PBEsol predicts that a (110) slab of tetragonal InNiSc2 (space group P4/mmm) (6.7 Å film) has a specific surface energy of 1.31 J/m^2.
r²SCAN+SOC predicts that the (10-10) surface of LaCuIn (space group P-62m) (12.9 Å film) (remark: doubtful: it includes the strain energy of another functional's geometry) has a specific surface energy of 1.13 J/m^2.
optPBE-vdW predicts that a (10-10) slab of trigonal InZnNi4Hf2 (space group P-3m1) (7.2 Å film) (remark: doubtful: it includes the strain energy of another functional's geometry) has a specific surface energy of 2.12 J/m^2.
HSE12s predicts that a (11-20) slab of trigonal Nb10Ge7 (space group P-31m) (7.8 Å film) (remark: doubtful: it includes the strain energy of another functional's geometry) has a specific surface energy of 2.35 J/m^2.
r²SCAN+D3(BJ)-ATM predicts that a (100) slab of tetragonal ZnCu2Sr2O2Se2 (space group I4/mmm) (4.0 Å film) has a specific surface energy of 0.97 J/m^2.
BEEF-vdW gives a (010) slab of monoclinic RuCs4O4 (space group C2/m) (13.2 Å film) (remark: doubtful: it includes the strain energy of another functional's geometry) a specific surface energy of 0.44 J/m^2.
HSE06 gives a (100) slab of orthorhombic ZnBaO2 (space group Pna21) (9.5 Å film) a specific surface energy of 0.47 J/m^2.
r2SCAN gives a (11-20) slab of rhombohedral Cu3Ir (space group R-3m) (7.8 Å film) a specific surface energy of 2.13 J/m^2.
PBEsol gives a (010) slab of monoclinic KAsF6 (space group C2/m) (15.4 Å film) a specific surface energy of 0.06 J/m^2.
PBEsol gives a (10-10) slab of trigonal InAg3Mg2 (space group P-3m1) (12.2 Å film) a specific surface energy of 0.99 J/m^2.
r²SCAN+D3(BJ) predicts that a (001) slab of orthorhombic Ga3Sr2 (space group Cmcm) (6.5 Å film) has a specific surface energy of 0.99 J/m^2.
SOGGA gives a (11-20) slab of rhombohedral SnY2C (space group R-3m) (5.4 Å film) (remark: doubtful: it includes the strain energy of another functional's geometry) a specific surface energy of 1.45 J/m^2.
PET-OMat-S (machine-learned potential) gives a (10-10) slab of trigonal SnGa2Mn2 (space group P-3m1) (11.3 Å film) a specific surface energy of 1.11 J/m^2.
PET-OMat-S (machine-learned potential) gives the (11-20) surface of MgCd3STe3 (space group R3m) (6.7 Å film) a specific surface energy of 0.24 J/m^2.
HISS gives a (001) slab of namansilite (MnNaSi2O6) (10.4 Å film) (remark: doubtful: it includes the strain energy of another functional's geometry) a specific surface energy of 1.38 J/m^2.
HSE06 predicts that a (100) slab of monoclinic TaGaO4 (space group C2/m) (12.0 Å film) has a specific surface energy of 1.82 J/m^2.
vdW-DF gives a (100) slab of orthorhombic SnRuLi2O6 (space group Pnn2) (4.9 Å film) (remark: doubtful: it includes the strain energy of another functional's geometry) a specific surface energy of 0.79 J/m^2.
WC predicts that the (001) surface of Rh4InSn6 (space group I-42m) (4.8 Å film) (remark: doubtful: it includes the strain energy of another functional's geometry) has a specific surface energy of 1.22 J/m^2.
r2SCAN predicts that the (100) surface of Th2NBiO (space group I-4m2) (4.1 Å film) (remark: doubtful: it includes the strain energy of another functional's geometry) has a specific surface energy of 1.07 J/m^2.
WC gives a (100) slab of orthorhombic AuV5 (space group Cmmm) (4.4 Å film) (remark: doubtful: it includes the strain energy of another functional's geometry) a specific surface energy of 2.56 J/m^2.
PBEsol gives a (110) slab of tetragonal CuLa3 (space group P4/mmm) (5.1 Å film) a specific surface energy of 0.84 J/m^2.
r²SCAN+SOC predicts that the (101) surface of Mg2Au3Bi (space group P4/mmm) (15.8 Å film) (remark: doubtful: it includes the strain energy of another functional's geometry) has a specific surface energy of 0.84 J/m^2.
r2SCAN predicts that a (100) slab of tetragonal WNb4Si3 (space group I4/mcm) (9.9 Å film) has a specific surface energy of 2.65 J/m^2.
MS-PBEl gives a (110) slab of tetragonal AgY5 (space group P4/mmm) (7.5 Å film) (remark: doubtful: it includes the strain energy of another functional's geometry) a specific surface energy of 0.93 J/m^2.